Simulation summary

Chlorine substituting for fluorine (ClF) in Fr2CuF6 (Fm-3m) (1 out of 24) was studied in r2SCAN, where its degree of spin polarisation around EF equals 89.42 %, its total spin moment per cell equals 4 Bohr magnetons and its maximum spin magnetic moment on a single atom equals 0.580 Bohr magnetons.
Within r2SCAN, arsenic substituting for selenium (AsSe) in Ba2Ag2NiO2Se2 (I4/mmm) (1 out of 8) (remark: doubtful) is found to have a degree of spin polarisation around EF of -24.27 %.
The (110) face of MnCo3Al4 (P4/mmm) (t_film = 4.0 Å) was studied in HSEsol (remark: doubtful), where its degree of spin polarisation around EF equals 0.13 %.
A (11-20) slab of CoCuSn4 (t_film ≈ 9 Å, surface ∥ parent {110}_cubic, outermost Sn → Ag) was studied in PBEsol (remark: doubtful), where its degree of spin polarisation around EF equals -29.59 %.